At the DFT-r2SCAN level, trigonal NbMoCN (P3̄m1) ((2,2) superlattice) shows an atomic volume of 10.8 Å³ per atom. At the r2SCAN-L level, delta′-NbN (P63/mmc) (remark: doubtful: it includes the strain energy of another functional's geometry) shows an E_f of -1.29 eV atom⁻¹. In experiments on NbN (phase not stated), the formation enthalpy is -235.1 kJ/mol, or -1.218 eV/atom (298 K). According to optB88-vdW, LaIrPdSb2 (P4/nmm) (remark: doubtful: it includes the strain energy of another functional's geometry) has an E_f of -0.69 eV atom⁻¹. According to DFT-HSE06, rhombohedral LiCaCl₃ (R3c) has an atomic volume of 23.7 Å³ per atom. At the DFT-PBEsol level, monoclinic Ti₂TaMoGeSi (Pm) ((2,2) superlattice) shows a density of electronic states g(E) within roughly 0.4 eV on either side of the Fermi level of 0.687 states/eV per atom. At the DFT-PBEsol level, tetragonal Ca₄LaLuGe₂N₂ (P4/mmm) ((1,1) superlattice) shows a bulk modulus K of 73 GPa. At the PET-MAD-S 1.6 (machine-learned potential) level, LaCuHgAu (C2/m) (2 + 2 superlattice) shows a bulk modulus K of 72 GPa. According to HSE06+D3, GaBiSe (C2/m) has a ρ_calc of 6.730 g/cm3, a mean NN distance of 2.565 angstrom, an a of 12.53 angstrom, a lattice parameter b of 3.985 angstrom, a c-axis length of 7.604 angstrom and a lattice angle β of the conventional cell of 111.5 deg. According to rSCAN, Ta3Au (P4/mmm) (remark: doubtful: it includes the strain energy of another functional's geometry) has an E_f of -0.04 eV atom⁻¹. According to DFT-r2SCAN, orthorhombic Ta₅Mn (Cmmm) has a density of electronic states g(E) within roughly 0.4 eV on either side of the Fermi level of 0.944 states/eV per atom. At the vdW-DF-cx level, tetragonal AgAuIn₄ (P4/nbm) ((1,1) superlattice) (remark: doubtful: it includes the strain energy of another functional's geometry) shows an E_f of -0.10 eV atom⁻¹. At the GFN1-xTB (tight binding) level, 3R-NbSe2 (R3m) (remark: doubtful: it relaxed to a cell whose proportions differ from the given one's by over 8%) shows a density of electronic states g(E) within roughly 0.4 eV on either side of the Fermi level of 1.121 states/eV per atom, an isotropic shear modulus μ (Hill approximation) of 12.03 GPa, an E_Hill of 33.91 GPa, a single-crystal elastic constant C11 of 75.96 GPa, a single-crystal elastic constant C12 of 44.89 GPa and a single-crystal elastic constant C13 of 41.99 GPa. At the LAK level, PdRu (P-6m2) (3 + 3 superlattice) shows a density of electronic states g(E) within roughly 0.4 eV on either side of the Fermi level of 1.036 states/eV per atom. At the vdW-DF-cx level, tetragonal BaSrCu₆Si₂ (P4̄m2) ((1,1) superlattice) shows a density of electronic states g(E) within roughly 0.4 eV on either side of the Fermi level of 0.427 states/eV per atom. At the PET-OMat-S (machine-learned potential) level, cubic Mn₂CoAl (F4̄3m) shows an atomic volume of 11.6 Å³ per atom. At the DFT-r2SCAN level, orthorhombic Hf₃Zr₃Ru₄Ir₂ (Pmma) ((2,2) superlattice) shows a ρ_calc of 12.79 g/cm3, a mean NN distance of 2.770 angstrom, an a of 4.615 angstrom, a lattice parameter b of 9.615 angstrom, a c-axis length of 9.349 angstrom and a mean Hf–neighbor distance (8 nearest neighbors) of 2.795 angstrom.